Within PBEsol, monoclinic P21/c ZrO$_{2}$ doped with 6.25% Sn on the cation sites (epitaxially strained to the (111) plane of the polar phase at +2% biaxial strain, in its own lowest-energy orientation, single Zr$_{30}$Sn$_{2}$O$_{64}$ SQS) (remark: not checked against measurements) is found to have a shortest edge length of the pseudo-cubic unit cell of 4.961 angstrom, an intermediate pseudocubic lattice parameter of 5.127 angstrom and a longest pseudocubic lattice parameter of 5.328 angstrom.
polar orthorhombic HfO$_{2}$ (space group 29) with cation-site Y at 6.25% and compensating O vacancies on 1.56% of the O sublattice (epitaxially strained to the (001) plane of the polar phase at +1% biaxial strain, in its own lowest-energy orientation, single Hf$_{30}$Y$_{2}$O$_{63}$ SQS) was studied in PBEsol (remark: not checked against measurements), where its shortest edge length of the pseudo-cubic unit cell equals 5.010 angstrom, its intermediate pseudocubic lattice parameter equals 5.083 angstrom and its longest pseudocubic lattice parameter equals 5.293 angstrom.
Within r2SCAN+rVV10, polar orthorhombic (Pca21) ZrO2 with La on 6.25% of the cation sites and compensating vacancies on 1.56% of the O sites (clamped to the polar phase's (111) plane at -1% biaxial strain, in its own lowest orientation, one quasi-random Zr30La2O63 cell) (remark: not checked against measurements) is found to have a shortest edge length of the pseudo-cubic unit cell of 5.070 angstrom, an intermediate pseudocubic lattice parameter of 5.121 angstrom and a longest pseudocubic lattice parameter of 5.274 angstrom.
Within PBEsol, Ca,Ta:HfO$_{2}$, orthorhombic Pbcn, 6.25% Ca + 12.5% Ta on cation sites (fully relaxed Hf$_{26}$Ta$_{4}$Ca$_{2}$O$_{64}$ supercell, one special quasi-random structure) (remark: not checked against measurements) is found to have a shortest edge length of the pseudo-cubic unit cell of 4.907 angstrom, an intermediate pseudocubic lattice parameter of 5.201 angstrom and a longest pseudocubic lattice parameter of 5.697 angstrom.
polar orthorhombic Hf$_{0.5}$Zr$_{0.5}$O$_{2}$ (space group 29) with cation-site Be at 3.12% and compensating O vacancies on 1.56% of the O sublattice (epitaxially strained to the (001) plane of the polar phase at +2% biaxial strain, in its own lowest-energy orientation, single Zr$_{16}$Hf$_{15}$BeO$_{63}$ SQS) was studied in r²SCAN (remark: not checked against measurements), where its shortest edge length of the pseudo-cubic unit cell equals 5.000 angstrom, its intermediate pseudocubic lattice parameter equals 5.150 angstrom and its longest pseudocubic lattice parameter equals 5.366 angstrom.
antipolar orthorhombic Pbca ZrO$_{2}$ with an yttrium cation fraction of 12.5% and a compensating oxygen-vacancy concentration of 3.12% of O sites (epitaxially strained to the (111) plane of the polar phase at -2% biaxial strain, in its own lowest-energy orientation, single Zr$_{28}$Y$_{4}$O$_{62}$ SQS) was studied in PBEsol (remark: not checked against measurements), where its shortest edge length of the pseudo-cubic unit cell equals 5.072 angstrom, its intermediate pseudocubic lattice parameter equals 5.106 angstrom and its longest pseudocubic lattice parameter equals 5.190 angstrom.
Within LDA, polar orthorhombic (Pca21) HfO2 with Y on 12.5% of the cation sites and compensating vacancies on 3.12% of the O sites (clamped to the polar phase's (111) plane at -2% biaxial strain, in its own lowest orientation, one quasi-random Hf28Y4O62 cell) (remark: not checked against measurements) is found to have a shortest edge length of the pseudo-cubic unit cell of 5.003 angstrom, an intermediate pseudocubic lattice parameter of 5.037 angstrom and a longest pseudocubic lattice parameter of 5.143 angstrom.
Ag-doped, O-deficient tetragonal Hf$_{0.5}$Zr$_{0.5}$O$_{2}$ (P42/nmc) with Ag on 6.25% of cation sites and compensating vacancies on 4.69% of O sites (fully relaxed Hf$_{15}$Zr$_{15}$Ag$_{2}$O$_{61}$ supercell, one special quasi-random structure) was studied in r²SCAN (remark: not checked against measurements; the tetragonal cell is distorted, and is tetragonal only on average), where its shortest edge length of the pseudo-cubic unit cell equals 5.113 angstrom, its intermediate pseudocubic lattice parameter equals 5.115 angstrom and its longest pseudocubic lattice parameter equals 5.174 angstrom.
Within r²SCAN, non-polar orthorhombic (Pbcn) HfO2 with Si on 6.25% of the cation sites and Sn on 6.25% of the cation sites (stress-free, one quasi-random Hf28Si2Sn2O64 cell) (remark: not checked against measurements) is found to have a shortest edge length of the pseudo-cubic unit cell of 4.866 angstrom, an intermediate pseudocubic lattice parameter of 5.162 angstrom and a longest pseudocubic lattice parameter of 5.668 angstrom.
Within r²SCAN, antipolar orthorhombic (Pbca) ZrO2 with Mg on 6.25% of the cation sites and Ta on 12.5% of the cation sites (stress-free, one quasi-random Zr26Ta4Mg2O64 cell) (remark: not checked against measurements) is found to have a shortest edge length of the pseudo-cubic unit cell of 5.017 angstrom, an intermediate pseudocubic lattice parameter of 5.074 angstrom and a longest pseudocubic lattice parameter of 5.240 angstrom.
Within r2SCAN+rVV10, antipolar orthorhombic Pbca ZrO$_{2}$ with a calcium cation fraction of 6.25% and a compensating oxygen-vacancy concentration of 3.12% of O sites (epitaxially strained to the (111) plane of the polar phase at +2% biaxial strain, in its own lowest-energy orientation, single Zr$_{30}$Ca$_{2}$O$_{62}$ SQS) (remark: not checked against measurements) is found to have a shortest edge length of the pseudo-cubic unit cell of 5.100 angstrom, an intermediate pseudocubic lattice parameter of 5.161 angstrom and a longest pseudocubic lattice parameter of 5.291 angstrom.
antipolar orthorhombic (Pbca) Hf0.5Zr0.5O2 with Ge on 3.12% of the cation sites and Ce on 3.12% of the cation sites (stress-free, one quasi-random Hf15Zr15GeCeO64 cell) was studied in LDA (remark: not checked against measurements), where its shortest edge length of the pseudo-cubic unit cell equals 4.977 angstrom, its intermediate pseudocubic lattice parameter equals 5.022 angstrom and its longest pseudocubic lattice parameter equals 5.190 angstrom.
Within LDA, antipolar orthorhombic Pbca HfO$_{2}$ with cation fractions of 6.25% scandium and 6.25% phosphorus (fully relaxed Hf$_{28}$Sc$_{2}$P$_{2}$O$_{64}$ supercell, one special quasi-random structure) (remark: not checked against measurements) is found to have a shortest edge length of the pseudo-cubic unit cell of 4.966 angstrom, an intermediate pseudocubic lattice parameter of 5.018 angstrom and a longest pseudocubic lattice parameter of 5.145 angstrom.
Within LDA, monoclinic P21/c Hf$_{0.5}$Zr$_{0.5}$O$_{2}$ doped with 6.25% Sn on the cation sites (epitaxially strained to the (111) plane of the polar phase at -2% biaxial strain, in its own lowest-energy orientation, single Hf$_{15}$Zr$_{15}$Sn$_{2}$O$_{64}$ SQS) (remark: not checked against measurements; the monoclinic phase is strongly distorted) is found to have a shortest edge length of the pseudo-cubic unit cell of 4.994 angstrom, an intermediate pseudocubic lattice parameter of 5.113 angstrom and a longest pseudocubic lattice parameter of 5.297 angstrom.
Hf$_{0.25}$Zr$_{0.75}$O$_{2}$ with the monoclinic P21/c structure, Y acceptors on 6.25% of the cation sublattice, O-site vacancies (1.56%) providing charge compensation (fully relaxed Zr$_{23}$Hf$_{7}$Y$_{2}$O$_{63}$ supercell, one special quasi-random structure) was studied in HSE06 (remark: not checked against measurements), where its shortest edge length of the pseudo-cubic unit cell equals 5.176 angstrom, its intermediate pseudocubic lattice parameter equals 5.200 angstrom and its longest pseudocubic lattice parameter equals 5.337 angstrom.
Hf$_{0.5}$Zr$_{0.5}$O$_{2}$ in the tetragonal P42/nmc phase with Se at an anion-site fraction of 1.56% (fully relaxed Hf$_{16}$Zr$_{16}$O$_{63}$Se supercell, one special quasi-random structure) was studied in PBEsol (remark: not checked against measurements; the tetragonal cell is distorted, and is tetragonal only on average), where its shortest edge length of the pseudo-cubic unit cell equals 5.092 angstrom, its intermediate pseudocubic lattice parameter equals 5.111 angstrom and its longest pseudocubic lattice parameter equals 5.227 angstrom.
antipolar orthorhombic Pbca ZrO$_{2}$ with a zinc cation fraction of 3.12% and a compensating oxygen-vacancy concentration of 1.56% of O sites (epitaxially strained to the (001) plane of the polar phase at -2% biaxial strain, in its own lowest-energy orientation, single Zr$_{31}$ZnO$_{63}$ SQS) was studied in r²SCAN (remark: not checked against measurements), where its shortest edge length of the pseudo-cubic unit cell equals 4.968 angstrom, its intermediate pseudocubic lattice parameter equals 5.174 angstrom and its longest pseudocubic lattice parameter equals 5.271 angstrom.
lanthanum- and yttrium-doped HfO$_{2}$ in the nonpolar Pbcn o-phase (3.12% and 3.12% of cation sites, respectively) with a compensating oxygen deficiency of 1.56% of the O sites (fully relaxed Hf$_{30}$LaYO$_{63}$ supercell, one special quasi-random structure) was studied in PBEsol (remark: not checked against measurements), where its shortest edge length of the pseudo-cubic unit cell equals 4.950 angstrom, its intermediate pseudocubic lattice parameter equals 5.211 angstrom and its longest pseudocubic lattice parameter equals 5.677 angstrom.
monoclinic (P21/c) Hf0.5Zr0.5O2 with Ti on 12.5% of the cation sites (clamped to the polar phase's (111) plane at -2% biaxial strain, in its own lowest orientation, one quasi-random Hf14Zr14Ti4O64 cell) was studied in r2SCAN+rVV10 (remark: not checked against measurements; the monoclinic phase is strongly distorted), where its shortest edge length of the pseudo-cubic unit cell equals 5.014 angstrom, its intermediate pseudocubic lattice parameter equals 5.118 angstrom and its longest pseudocubic lattice parameter equals 5.330 angstrom.
polar orthorhombic HfO$_{2}$ (space group 29) with cation-site Gd at 6.25% and compensating O vacancies on 1.56% of the O sublattice (epitaxially strained to the (111) plane of the polar phase at -2% biaxial strain, in its own lowest-energy orientation, single Hf$_{30}$Gd$_{2}$O$_{63}$ SQS) was studied in r2SCAN+rVV10 (remark: not checked against measurements), where its shortest edge length of the pseudo-cubic unit cell equals 5.013 angstrom, its intermediate pseudocubic lattice parameter equals 5.044 angstrom and its longest pseudocubic lattice parameter equals 5.202 angstrom.
Within r²SCAN, antipolar orthorhombic (Pbca) HfO$_{2}$ where La occupies 6.25% of the cation sites and the O sublattice has 1.56% compensating and 1.56% uncompensated vacancies (fully relaxed Hf$_{30}$La$_{2}$O$_{62}$ supercell, one special quasi-random structure) (remark: not checked against measurements) is found to have a shortest edge length of the pseudo-cubic unit cell of 5.027 angstrom, an intermediate pseudocubic lattice parameter of 5.102 angstrom and a longest pseudocubic lattice parameter of 5.257 angstrom.
Within r2SCAN+rVV10, non-polar orthorhombic (Pbcn) Hf0.75Zr0.25O2 with Mg on 3.12% of the cation sites and compensating vacancies on 1.56% of the O sites (stress-free, one quasi-random Hf23Zr8MgO63 cell) (remark: not checked against measurements) is found to have a shortest edge length of the pseudo-cubic unit cell of 4.939 angstrom, an intermediate pseudocubic lattice parameter of 5.198 angstrom and a longest pseudocubic lattice parameter of 5.670 angstrom.
Within PBEsol, polar orthorhombic ZrO$_{2}$ (space group 29) with cation-site Ga at 6.25% and compensating O vacancies on 1.56% of the O sublattice (epitaxially strained to the (111) plane of the polar phase at +2% biaxial strain, in its own lowest-energy orientation, single Zr$_{30}$Ga$_{2}$O$_{63}$ SQS) (remark: not checked against measurements) is found to have a shortest edge length of the pseudo-cubic unit cell of 5.073 angstrom, an intermediate pseudocubic lattice parameter of 5.088 angstrom and a longest pseudocubic lattice parameter of 5.294 angstrom.
Y,Ta:Hf$_{0.5}$Zr$_{0.5}$O$_{2}$, orthorhombic Pbcn, 6.25% Y + 6.25% Ta on cation sites (epitaxially strained to the (001) plane of the polar phase at 0% biaxial strain, in its own lowest-energy orientation, single Hf$_{14}$Zr$_{14}$Y$_{2}$Ta$_{2}$O$_{64}$ SQS) was studied in r2SCAN+rVV10 (remark: not checked against measurements), where its shortest edge length of the pseudo-cubic unit cell equals 5.050 angstrom, its intermediate pseudocubic lattice parameter equals 5.255 angstrom and its longest pseudocubic lattice parameter equals 5.616 angstrom.